| Compound | Space group | Theory | Result |
|---|---|---|---|
| Ca4Cu3Ge | Pmm2 | r2SCAN | imaginary part of the dielectric constant due to interband transitions at 0.5 eV 60; imaginary part of the dielectric constant due to interband transitions at 0.75 eV 38; imaginary part of the dielectric constant due to interband transitions at 1 eV 22; imaginary part of the dielectric constant due to interband transitions at 1.25 eV 16; imaginary part of the dielectric constant due to interband transitions at 1.5 eV 16; imaginary part of the dielectric constant due to interband transitions at 2 eV 10 |
| O8 P2 Ta1 | #62 | r2SCAN | m*_DOS (electrons) 6.8 m0; conduction band effective density of states Nc at room temperature 4.5e+20 per cm³; spacing of the two lowest conduction bands in the spin channel of the CBM 0.00 eV; opposite-spin CB edge relative to the overall CB minimum 3.49 eV; hole effective mass mh* 7.1 m0; hole density-of-states effective mass 5.5 m0 |
| Pd1 Ru2 V1 | #123 | r2SCAN | L* 88; CIELAB a* (+ red, − green) -1; CIELAB yellow-blue coordinate b* 0.00; chroma in the CIE L*a*b* colour space 1 |
| As2 Br9 Cs3 | #164 | r2SCAN+rVV10 shifted to the HSE06 gap | long-wavelength refractive index 2.24; high-frequency relative permittivity 5.02; n at 589 nm 2.48; birefringence Δn at long wavelengths 0.011; Δn(589 nm) 0.030; energy at which direct absorption first reaches 1 per micrometre 2.60 eV |